Simulation summary

Ru3Ni2Cu in C2; DFT-PBEsol; lattice constant a: 4.472 Å; lattice constant b: 7.714 Å; lattice constant c: 4.457 Å; density: 11.06 g/cm³; mean distance to the nearest neighbour: 2.555 Å; β of the conventional cell: 109.0 °
AgY4 in I4/mmm, No. 139; DFT (r2SCAN); lattice constant a: 3.573 Å; lattice constant c: 23.34 Å; density: 5.164 g/cm³; mean distance to the nearest neighbour: 3.308 Å; shortest distance between two atoms: 3.131 Å
tetragonal AgGaS2, C_Ga, 1 of 8 replaced; DFT (r2SCAN); lattice constant a: 5.730 Å; lattice constant c: 10.15 Å; mean distance from the doped site to its 4 nearest neighbours: 1.948 Å; change in volume per atom: -3.227 %
BaGaS4Sb in P21/m, No. 11; DFT-PBEsol; lattice constant a: 6.754 Å; lattice constant b: 6.667 Å; lattice constant c: 8.382 Å
AgAu2Pd3Sn6 in C2/m, No. 12, Ga_Sn (next to 2 Ag, 1 Au and 3 Pd), 1 of 18 replaced; DFT (r2SCAN); lattice constant a: 13.38 Å; lattice constant b: 4.168 Å; lattice constant c: 9.148 Å; mean distance from the doped site to its 6 nearest neighbours: 2.672 Å; change in volume per atom: -1.005 %
H2PdRb2 in I4/mmm, No. 139; DFT (r2SCAN); lattice constant a: 4.305 Å; lattice constant c: 12.77 Å; density: 3.921 g/cm³; mean distance to the nearest neighbour: 2.201 Å; shortest distance between two atoms: 1.692 Å
Ca4IrO6 in R-3c, No. 167, C_O, 1 of 24 replaced; DFT (r2SCAN); lattice constant a: 9.314 Å; lattice constant c: 11.22 Å; mean distance from the doped site to its nearest neighbour: 1.728 Å; change in volume per atom: 0.814 %
CdCu2Se2SiTe2 in Fmm2, No. 42, Ag_Cu, Ag doping level: 10%; hybrid DFT (HSE06); lattice constant a: 8.400 Å; lattice constant b: 8.534 Å; lattice constant c: 11.49 Å; mean distance from the doped site to its 4 nearest neighbours: 2.694 Å; change in volume per atom: 1.190 %